Computed values

compound	system	method	remark	result
a regular Si-Si bond near the interface of SiO2 on Si0.75Ge0.25(001) strained to Si	1.6 Å into the Si0.75Ge0.25 from interface 1, total charge 0, reaction: Si-Si + HF → Si-F + H-Si	HISS	one path at one site in one model; not checked against measurements	initial-state energy, E_IS, with the lone neutral site and HF in the gas phase as the energy zero -0.20 eV; energy at the top of the minimum-energy path relative to the unreacted neutral site and isolated HF 2.06 eV
V_O near the SiO2/Si(001) interface	5.9 Å into the amorphous SiO2 from interface 1, total charge 0, reaction: Si-Si + HF → Si-F + H-Si	hybrid DFT (HSE06)	one path at one site in one model; not checked against measurements	initial-state energy, E_IS, with the lone neutral site and HF in the gas phase as the energy zero 0.91 eV; energy at the top of the minimum-energy path relative to the unreacted neutral site and isolated HF 1.71 eV; final-state energy, E_FS, with the bare neutral site and HF in the gas phase as the energy zero -0.98 eV
a regular In-O bond near the interface of amorphous Al2O3 on amorphous In3GaZn2O8	1.7 Å into the amorphous In3GaZn2O8 from interface 1, total charge 0, reaction: among the atoms of In-O + HF, a step that breaks In-O, Zn-O, O-Al and O-H and forms Ga-F, In-O, In-O and O-H	HISS	one path at one site in one model; not checked against measurements	initial-state energy, E_IS, with the lone neutral site and HF in the gas phase as the energy zero 0.44 eV; final-state energy, E_FS, with the bare neutral site and HF in the gas phase as the energy zero -0.57 eV
O vacancy in the near-interface region of crystalline monoclinic HfO2(001) on amorphous SiO2	2.2 Å into the amorphous SiO2 from interface 1, total charge 0, reaction: among the atoms of Si-Si + HF, a step that breaks Hf-F, O-Si, Si-F, Si-O and Si-H and forms Si-H and Si-F	RPBE	one path at one site in one model; not checked against measurements	initial-state energy, E_IS, with the lone neutral site and HF in the gas phase as the energy zero -2.27 eV; final-state energy, E_FS, with the bare neutral site and HF in the gas phase as the energy zero -1.01 eV
non-defect In-O bond near the interface of a-In3GaZn2O8 covered by a-HfO2	2.3 Å into the amorphous In3GaZn2O8 from interface 1, total charge 0, reaction: among the atoms of In-O + HF, a step that breaks O-H and forms O-H	HISS	one path at one site in one model; not checked against measurements	initial-state energy, E_IS, with the lone neutral site and HF in the gas phase as the energy zero -0.27 eV; final-state energy, E_FS, with the bare neutral site and HF in the gas phase as the energy zero 0.20 eV
a regular Zn-O bond near the interface of amorphous HfO2 on amorphous InGaZn4O7	0.2 Å into the amorphous HfO2 from interface 1, total charge 0, reaction: among the atoms of Zn-O + HF, a step that breaks Zn-O, Zn-O, Hf-O, Hf-F, Hf-O, Hf-O, Hf-F, Hf-O and O-H and forms Ga-O, Hf-O, Hf-O, Hf-O, Hf-F, Hf-F and O-H	RPBE	one path at one site in one model; not checked against measurements	initial-state energy, E_IS, with the lone neutral site and HF in the gas phase as the energy zero -0.33 eV; final-state energy, E_FS, with the bare neutral site and HF in the gas phase as the energy zero 0.44 eV
regular Si-O bond near the interface of orthorhombic Hf0.5Zr0.5O2(100) on amorphous SiO2	0.6 Å into the amorphous SiO2 from interface 1, total charge 0, reaction: among the atoms of Si-O + HF, a step that breaks Hf-O, Hf-O, Si-O, Si-F and O-H and forms Hf-O, Hf-O, Si-F, Si-O and O-H	RPBE	one path at one site in one model; may include a change elsewhere in the stack; not checked against measurements	initial-state energy, E_IS, with the lone neutral site and HF in the gas phase as the energy zero -0.32 eV; final-state energy, E_FS, with the bare neutral site and HF in the gas phase as the energy zero 1.37 eV
non-defect Ga-O bond near the interface of a-InGaZnO4 covered by a-HfO2	1.4 Å into the amorphous InGaZnO4 from interface 1, total charge 0, reaction: among the atoms of Ga-O + HF, a step that breaks Ga-O, In-O, In-O, In-O, In-F, In-O, In-O, Zn-O, Zn-O, O-Hf, O-Hf and Hf-O and forms Ga-F, Ga-O, Ga-O, Ga-O, In-O, In-O, In-O, In-O, Zn-O, O-Hf, Hf-O, Hf-O and Hf-H	hybrid DFT (HSE06)	one path at one site in one model; may include a change elsewhere in the stack; not checked against measurements	initial-state energy, E_IS, with the lone neutral site and HF in the gas phase as the energy zero -0.80 eV; final-state energy, E_FS, with the bare neutral site and HF in the gas phase as the energy zero 0.33 eV
regular Si-N bond near the interface of nitrided SiO2 on 4H-SiC(11-20)	0.8 Å into the 4H-SiC from interface 1, total charge 0, reaction: among the atoms of Si-N + HF, a step that breaks F-H and forms Si-F and N-H	HISS	one path at one site in one model; not checked against measurements	initial-state energy, E_IS, with the lone neutral site and HF in the gas phase as the energy zero 0.12 eV; final-state energy, E_FS, with the bare neutral site and HF in the gas phase as the energy zero 0.55 eV
regular Al-O bond near the interface of Al2O3 on Al0.25Ga0.75N(0001)	1.6 Å into the amorphous Al2O3 from interface 1, the Ga face, (0001), of Al0.25Ga0.75N against Al2O3, total charge 0, reaction: among the atoms of Al-O + HF, a step that breaks O-Al, Al-F, O-H and Al-F and forms O-H, O-Al, Al-F and Al-F	HISS	one path at one site in one model; not checked against measurements	initial-state energy, E_IS, with the lone neutral site and HF in the gas phase as the energy zero -1.00 eV; final-state energy, E_FS, with the bare neutral site and HF in the gas phase as the energy zero 1.08 eV
V_O near an interface of HfO2/SiO2/Si(001)	0.7 Å into the amorphous SiO2 from interface 1, the upper (001) face of Si against SiO2, total charge 0, reaction: Si-Si + HF → Si-F + H-Si	hybrid DFT (HSE06)	one path at one site in one model; an end point may not be fully relaxed; the path dips below its start; the reactants have a lower arrangement; not checked against measurements	initial-state energy, E_IS, with the lone neutral site and HF in the gas phase as the energy zero -0.08 eV